Simulation summary

compound  system  theory  remark  result
bare α-Al2O3(0001)  etch step *Al + *OH + HCl(g) → *Al-Cl + H2O(g) (HCl turning OH into H2O; once the site has reacted with 1 HCl), 1.37 nm² cell  ωB97M-V//r2SCAN+rVV10  not checked against measurements  initial-state adsorption energy E_ads (negative values indicate binding) -0.82 eV; energy change of reaction, separated reactants to products after desorption 0.70 eV; reaction energy from the separated reactants to the adsorbed products, before desorption -0.84 eV; desorption energy of the gaseous reaction product 1.54 eV
α-cristobalite SiO2(101) terminated by 4.9 non-geminal single silanol groups per nm²  reaction O-SiH2I* + NH3 → O-SiH2(NH2)* + HI (co-reactant's ligand exchange; following O-H* + SiH2I2 → O-SiH2I* + HI; the grafted Si is bonded to one O of the surface), 1.63 nm² cell  RPBE//r2SCAN+rVV10  not checked against measurements  binding energy before reaction (negative if bound) -0.33 eV; energy change on going from the separated reactants to the separated products 0.12 eV; reaction energy from separated reactants to adsorbed products, before desorption 0.12 eV; energy cost of desorbing the gaseous product from the surface 0.00 eV
dimer-reconstructed Si(100)-(2×1) surface with each dimer atom capped by one H  etch step (*Ge)(*Si)(*SiH)SiF + HF(g) → (*Si)(*SiH)SiF2 + *GeH (HF breaking the Si-Ge back bond; Ge in place of one of the site's Si neighbours), 1.18 nm² cell  rev-vdW-DF2//r2SCAN+rVV10  not checked against measurements  initial-state adsorption energy E_ads (negative values indicate binding) -0.33 eV; reaction energy from the separated reactants to the product -0.58 eV
five-coordinate site of α-AlF3(01-12)  ligand transfer F* + AlCl3 → Cl* + AlFCl2, which hands Cl to a top Al atom (originally bonded to 5 F), 1.92 nm² cell  rev-vdW-DF2//r2SCAN+rVV10  not checked against measurements  initial-state adsorption energy E_ads (negative values indicate binding) -2.38 eV
LaF3 (0001) surface  ligand transfer F* + Sn(acac)2 → acac* + SnF(acac), which hands acac to a top La atom (originally bonded to 9 F), 1.33 nm² cell  ωB97M-V//r2SCAN+rVV10  not checked against measurements  initial-state adsorption energy E_ads (negative values indicate binding) -1.62 eV; reaction energy from the separated reactants to the adsorbed products, before desorption -1.19 eV
β-Si3N4(0001) with a mixed termination of 6.0 NH2 nm⁻² and 6.0 NH nm⁻²  etch step (*N)2(*NH)SiCl + HF(g) → (*N)2(*NH)SiF + HCl(g) (HF replacing Cl), 1.50 nm² cell  rev-vdW-DF2//r2SCAN+rVV10  not checked against measurements  binding energy of the reactant to the surface (negative if bound) -0.48 eV; ΣE(isolated products) − ΣE(isolated reactants) -0.50 eV; reaction energy from separated reactants to adsorbed products -0.84 eV; energy required to desorb the volatile reaction product 0.35 eV
HfF4 (100) surface  ligand transfer F* + SiCl4 → Cl* + SiFCl3, which hands Cl to a top Hf atom (originally bonded to 6 F), 1.52 nm² cell  rev-vdW-DF2//r2SCAN+rVV10  not checked against measurements  initial-state adsorption energy E_ads (negative values indicate binding) -0.38 eV; energy change of reaction, separated reactants to products after desorption -0.23 eV; reaction energy from the separated reactants to the adsorbed products, before desorption -0.37 eV; desorption energy of the gaseous reaction product 0.14 eV
bare Al(111)  etch step HBr(g) → Br (on 1 Al) + H (on 3 Al) (HBr breaking its H-Br bond), 1.10 nm² cell  RPBE//r2SCAN+rVV10  not checked against measurements  initial-state adsorption energy E_ads (negative values indicate binding) 0.00 eV; reaction energy from the separated reactants to the product -0.74 eV
uncovered Pt(111) surface  etch step NF3(g) → F (on 1 Pt) + NF2 (on 1 Pt) (NF3 breaking its N-F bond), 1.07 nm² cell  RPBE//r2SCAN+rVV10  not checked against measurements; its electronic state is in doubt  initial-state adsorption energy E_ads (negative values indicate binding) 0.49 eV; reaction energy from the separated reactants to the product -0.54 eV
hydroxyl-terminated β-Ga2O3(010), 5.8 terminal OH and 5.8 bridging OH per nm²  reaction O-H* + SnI4 → O-SnI3* + HI (first ligand exchange), 1.37 nm² cell  r2SCAN+rVV10  not checked against measurements  binding energy before reaction (negative if bound) -1.49 eV; energy change on going from the separated reactants to the separated products -0.16 eV; reaction energy at the most stable site found, from separated reactants to separated products -0.59 eV; reaction energy from separated reactants to adsorbed products, before desorption -0.69 eV; energy cost of desorbing the gaseous product from the surface 0.52 eV
clean Ge(001)-(2×1) surface, εxx = εyy = −3.0%  reaction AsH3(g) → AsH2* + H* (dissociative adsorption) at the two atoms of one dimer (bare Ge and bare Ge), 2.41 nm² cell  rev-vdW-DF2//r2SCAN+rVV10  not checked against measurements  binding energy before reaction (negative if bound) -0.62 eV; reaction energy relative to the separated reactants -1.35 eV
otherwise H-covered diamond(001)-2×1  reaction H(g) + CH3* → CH2* + H2(g) (abstraction by a radical) at a surface C atom, a neighbouring C bears H, 1.01 nm² cell  ωB97M-V//r2SCAN+rVV10 with a CCSD(T) cluster correction  not checked against measurements  binding energy before reaction (negative if bound) 0.06 eV; energy change on going from the separated reactants to the separated products -0.18 eV; reaction energy from separated reactants to adsorbed products, before desorption -0.23 eV; energy cost of desorbing the gaseous product from the surface 0.06 eV
amorphous HfO2 with 6.7 F/nm²  ligand transfer F* + Si(CH3)4 → CH3* + SiF(CH3)3, which hands CH3 to a top Hf atom (originally bonded to 5 F and 1 O), 1.19 nm² cell  RPBE//r2SCAN+rVV10  not checked against measurements; one patch of a glass that a learned potential made; the surface is metastable, as it has a lower form  initial-state adsorption energy E_ads (negative values indicate binding) 0.28 eV; energy change of reaction, separated reactants to products after desorption 0.76 eV; reaction energy from the separated reactants to the adsorbed products, before desorption 1.32 eV; desorption energy of the gaseous reaction product -0.56 eV
clean (2×1)-reconstructed Si0.75Ge0.25(001)  reaction AsH3(g) → AsH2* + H* (dissociative adsorption) at the two atoms of one dimer (bare Si and bare Si), 2.41 nm² cell  rev-vdW-DF2//r2SCAN+rVV10  not checked against measurements; one random arrangement of the alloy  binding energy before reaction (negative if bound) -0.83 eV; reaction energy relative to the separated reactants -2.21 eV
clean GaAs (110) facet  reaction AsH3(g) → AsH2* + H* (dissociative adsorption; AsH2 goes to the Ga atom and H to the As atom) at two top atoms that surface each other across a trough (bare Ga and bare As), 1.35 nm² cell  r2SCAN+rVV10  not checked against measurements  binding energy before reaction (negative if bound) -0.66 eV; reaction energy relative to the separated reactants -0.45 eV
bare Ru(0001) facet  reaction TaCl5 → TaCl4* + Cl* (dissociative adsorption), 1.01 nm² cell  RPBE//r2SCAN+rVV10  not checked against measurements  binding energy before reaction (negative if bound) -1.25 eV; reaction energy relative to the separated reactants -1.09 eV; product energy referenced to the separated reactants, at the energetically preferred site found -1.91 eV
clean Si(001)-2×1 with one Ge atom at the nearest top-layer site of the same type, not bonded to the site  reaction Si2H6(g) → Si2H5* + H* (dissociative adsorption) at the two atoms of one dimer (bare Si and bare Si), 2.36 nm² cell  HSE06-D3(BJ)//r2SCAN+rVV10  not checked against measurements  binding energy before reaction (negative if bound) -0.83 eV; reaction energy relative to the separated reactants -2.66 eV
clean amorphous InGaZnO4 surface  etch step HCl(g) → Cl (on 2 Zn) + H (on 1 O) (HCl splitting its H-Cl bond, starting over Ga and O), 1.16 nm² cell  r2SCAN+rVV10  not checked against measurements; one patch of a glass that a learned potential made  initial-state adsorption energy E_ads (negative values indicate binding) -0.53 eV; reaction energy from the separated reactants to the product -2.61 eV
AlN(10-10) terminated by Al–NH2 and N–H groups (one per surface Al and N, respectively)  reaction N-AlMe2* + H → N-AlMe(CH2)* + H2 (hydrogen abstraction by a radical; following N-H* + AlMe3 → N-AlMe2* + CH4; the grafted Al is bonded to one N and one NH2 of the surface), 0.93 nm² cell  rev-vdW-DF2//r2SCAN+rVV10  not checked against measurements; no other adsorption site was searched  initial-state adsorption energy ΔE_ads (negative if energetically favourable) -0.07 eV
bare rutile SnO2(110)  reaction MoO2Cl2 → MoO2Cl* + Cl* (dissociative adsorption), 1.29 nm² cell  r2SCAN+rVV10  not checked against measurements; sensitive to the slab's thickness  binding energy before reaction (negative if bound) -2.04 eV; reaction energy relative to the separated reactants -2.43 eV; product energy referenced to the separated reactants, at the energetically preferred site found -3.40 eV
bilayer-stepped 4H-SiC(000-1), otherwise H-saturated  reaction SiH3CH3(g) → SiH2CH3* + H* (dissociative adsorption; SiH2CH3 goes to the C atom and H to the Si atom) at an atom of a step's edge and a top atom bonded to it (bare Si and bare C), 2.62 nm² cell  ωB97M-V//r2SCAN+rVV10  not checked against measurements  binding energy before reaction (negative if bound) -0.55 eV; reaction energy relative to the separated reactants -3.33 eV